[HISS] FeCo7 in P-6m2, (11-20) surface plane, slab thickness = 4.9 Å: net magnetization = 2.12 μ_B/atom
[HSE06+D3] ZrGeSSe3 in Cmc21: computed direct gap Eg,dir = 1.457 eV
[HSE06] Fe8Al in I4/mmm, neutral O interstitial, 27-atom cell: average DOS within approximately ±0.4 eV of the Fermi level = 0.378 states/eV per atom, spin polarization P close to the Fermi level = -49.88 %, total spin moment per cell = 66.87 μ_B, largest on-site spin moment = 3.068 μ_B
[r²SCAN] dipalladium silicide (Pd2Si) in P31m, Au at the Pd position (AuPd) (4-fold site), on 1 of 18 sublattice sites: average DOS within approximately ±0.4 eV of the Fermi level = 0.173 states/eV per atom
[HSE12s] Sn4SbAs2 in I-42m, (1 0 1) surface plane, slab thickness = 10.5 Å: computed E_gap = 0.00 eV
[WC] Cu2ZnGeS2Te2 in Fmm2, neutral Zn antisite on the Ge site (ZnGe), 32-atom supercell, referenced to the pure elements (remark: doubtful: it includes the strain energy of another functional's geometry): E_f = -0.56 eV
[HSE06] GeSi3C3Sn in P3m1, neutral Ge self-interstitial (Ge_i), simulation box of 48 atoms (remark: doubtful: the cells may differ in a second way, such as a distortion that only some of them made, so their differences needn't come from the stated change): average DOS within approximately ±0.4 eV of the Fermi level = 0.082 states/eV per atom
[r2SCAN+SOC] Ba3Al5 in P63/mmc, Ge at the Al position (GeAl) (3-fold site), on 1 of 20 sublattice sites: average DOS within approximately ±0.4 eV of the Fermi level = 0.404 states/eV per atom
[HSE06] TaNbMoMn in P4mm, (1 1 0) surface plane, slab thickness = 6.6 Å (remark: doubtful: it includes the strain energy of another functional's geometry): surface energy γ = 1.93 J m⁻²
[r²SCAN] SrMgAgAl2 in Imm2, (0 1 0) surface plane, slab thickness = 9.0 Å: work function = 3.29 eV
[HSE06] MgCd5S5Se in P3m1: computed maximum bandgap in the neighbourhood of the Fermi energy = 1.872 eV, computed energy gap between occupied and unoccupied states = 1.872 eV
[HSE06] ScAuSn in P63mc, (10-10) surface plane, slab thickness = 15.7 Å: computed E_gap = 0.00 eV